Computed values

## diffusion of the pair of substitutional S and a vacancy on Ni sites along the Σ5 (310)[001] symmetric tilt grain boundary in fluorite NiSi2
RPBE results
remark: not checked against measurements; a path might leave an antisite behind; the defect's lowest form includes an antisite, and might come apart; a lower path may exist
lowest activation energy for migration along the boundary minus that in the bulk: 0.34 eV
migration barrier in the easiest direction minus the bulk's, plus the segregation energy: -2.09 eV

## diffusion of the Si self-interstitial along the coincidence interface of B20 CoSi(001) with TiN(001), domain-matched at 4:9 surface unit cells, 0° twist, TiN carrying strains of -2.4% and -2.4%
r2SCAN results
remark: this method missed its lab check; an idealized interface; the host has moments that may be an artifact; not relaxed in its magnetic state; the defect's lowest form includes an antisite, and might come apart; r2SCAN probably overstates its magnetism; the interface was relaxed in a higher electronic state
lowest activation energy for migration along the boundary minus that in the bulk: 1.26 eV
migration barrier in the easiest direction minus the bulk's, plus the segregation energy: -3.33 eV

## interstitial F atom diffusing along the (011) twin boundary of C54-structure TiSi2, taking a as the shortest and c as the longest cell axis
r2SCAN results
remark: not checked against measurements; some host atoms leave their sites in the lowest form
lowest activation energy for migration along the boundary minus that in the bulk: 0.87 eV
migration barrier in the easiest direction minus the bulk's, plus the segregation energy: -0.24 eV